{"compound": "clean (110)-oriented NiAl surface", "system": "C atom (bonded to H and 2 C; one of 4 alike) of adsorbed MgCp2 (with a ligand detached from its metal), coverage 1.08 per nm²", "method": "r²SCAN on r²SCAN+rVV10 geometries", "remark": "partly dissociated, with a bond stretched by over 18%", "Bader atomic charge q(C) in the electronic ground state [e]": -0.20, "C Bader charge (core-hole state, incl. hole charge) [e]": -1.31, "core-hole-induced increase in the adsorbate's Bader electron count (overestimates CT)": 0.60, "spread of the C 1s initial-state shifts across like atoms (highest minus lowest) [eV]": 0.20}
{"compound": "additional C atom in a-W64B20N16", "system": "in one cell, at the most stable site, with nearby atoms W 2.06, W 2.08, W 2.12, W 2.25, W 2.26 Å away", "method": "r2SCAN meta-GGA", "remark": "a most stable site has a host atom moved to another place, and a lower one may have been missed; a learned potential made the glass", "Bader charge QB of carbon [e]": -1.42, "approximate partial atomic volume of carbon [Å^3]": 1.8, "largest displacement magnitude among host atoms (on B) [angstrom]": 4.08}